Computed values

Q: What does DFT-r2SCAN give for a N vacancy next to a substitutional B impurity at the Al site in w-AlN (charge +3, Cs symmetry, atom: the defect's B, with 3 N as neighbours)?
A: The largest principal self-force constant with all other atoms frozen is 27.8 eV/Å², the on-site IFC (intermediate axis, other atoms fixed) is 26.2 eV/Å² and the self-force constant along the softest principal axis with the rest of the lattice frozen is 19.0 eV/Å².

Q: What does PBEsol on HSE06 geometries give for a substitutional S impurity at the O site next to a substitutional N impurity at the O site in m-HfO₂ (charge 0, spin 1/2, on the O site with 4 Hf at a mean 2.20 Å and the O site with 3 Hf at a mean 2.08 Å, about C1 symmetry) (remark: this charge is never the stable one)?
A: The total hafnium spin population is 0.07 electrons, the total nitrogen spin population is 0.39 electrons, the total oxygen spin population is 0.17 electrons and the total sulfur spin population is 0.37 electrons.

Task: estimate the RPBE//rev-vdW-DF2 result for the reaction HfH(cyclo[CCHCHCHCH])Cp(NH)* → HfH(cyclo[CCHCHCHCH])(NH)* + (Cp)* on Hf/N-terminated HfN(100) (remark: this method puts whole depositions too far uphill).
Answer: reaction energy at infinite separation of the adsorbed species 0.25 eV

Q: What does r2SCAN ΔSCF on r2SCAN+rVV10 geometries give for a C atom (bonded to 3 H and N; one of 4 alike) of intact adsorbed W(NtBu)2(NMe2)2 on pristine ruthenium (0001) substrate (coverage 0.63 per nm²) (remark: its lab check passed, but had no case like this; partly dissociated, with a bond stretched by over 18%; at best metastable, as a reacted form is lower)?
A: The C 1s binding energy (referenced to the Fermi level, calibrated to one measured line) is 285.27 eV.

Task: estimate the HSE06-D3(BJ)//r2SCAN+rVV10 result for the etch step (*O)2SiF2 + HF(g) + HF(g) → (*O)SiF3 + *OH + HF(g) (HF breaking the Si-O back bond, with a second HF as the proton's relay; once the site has reacted with 1 HF) on (101̄0) face of α-quartz SiO₂ carrying 7.6 vicinal silanol groups per nm² (1.31 nm² cell).
Answer: theoretical initial thin-slab band gap including surface states 7.31 eV, vacuum-referenced highest occupied eigenvalue of the slab prior to the step -9.23 eV, lowest unoccupied orbital energy of the initial slab on the absolute vacuum scale -1.92 eV, theoretical E_LUMO − E_HOMO of the reacted thin slab (surface states counted, any gas product removed) 7.33 eV, E_HOMO − E_vac of the slab (after the step, any gaseous product desorbed) -9.20 eV and lowest unoccupied energy level of the slab relative to vacuum after the reaction step and removal of any gaseous product -1.87 eV

Q: What does DFT-r2SCAN give for wurtzite CdSe, space group P6₃mc (No. 186), doped with Cl at 1.39% of the Se sites (2.4×10^20 cm^-3) (periodic array of neutral dopants, at the undoped r2SCAN+rVV10 lattice, site symmetry 3m) (remark: not checked against measurements)?
A: The ⟨d_NN⟩ around Cl is 2.799 Å, the smallest first-neighbour distance around chlorine is 2.794 Å, the longest bond distance from Cl to its first coordination shell is 2.813 Å, the displacement of the Cl atom from its ideal lattice site is 0.00 Å and the average nearest-neighbor distance of the replaced atom in the undoped crystal is 2.642 Å.

Q: What does LAK + Landauer transport give for Ni at the Σ3(110) twist GB in bcc Mo (substituting for Mo, 1.19 solute atoms per nm²) (remark: the same calculation in r2SCAN missed its lab check on pure metals' clean boundaries; may not be converged)?
A: The ΔRA relative to the clean boundary is 0.047 fΩ m², the areal resistance is 0.839 fΩ m², the mean electron reflectance is 48.3 % and the G/A (Landauer) is 0.5754 ×10¹⁵ S/m².

Task: estimate the r2SCAN+rVV10 result for Si impurity at the coincidence-matched Ru(0001)/bilayer-graphene heterointerface (one solute atom per 0.82 nm², matched at 13:16 surface cells, rotated by 13.9°, graphene strained by -1% and -1%) (remark: the same calculation in r2SCAN missed its lab check; an idealized interface, with no sites tried inside the graphene).
Answer: Rice-Wang change in work of separation per solute atom, solute on the Ru fracture surface (negative if embrittling) -0.13 eV and change in ideal work of separation per area, solute remaining on the Ru surface -0.03 J/m²